Computed values

crystal; system; theory; remark; log k (base 10, s⁻¹) referenced to the adsorbed state, T = 100 °C; log k (base 10, s⁻¹) referenced to the adsorbed state, T = 200 °C; log k (base 10, s⁻¹) referenced to the adsorbed state, T = 300 °C; log k (base 10, s⁻¹) referenced to the adsorbed state, T = 400 °C
hydroxylated α-cristobalite SiO2(101) with 4.9 single silanols per nm²; "reaction O-WCl4* + NH3 → O-WCl3(NH2)* + HCl (co-reactant's ligand exchange; following O-H* + WCl5 → O-WCl4* + HCl; the grafted W is bonded to one O and one OH of the surface), surface supercell of 1.63 nm²"; transition-state theory on r²SCAN+rVV10; "this method missed its lab check on barriers; a lower path may exist; the products lie above the transition state; the saddle may be that of another motion"; -6.3; -1.9; 1.0; 3.0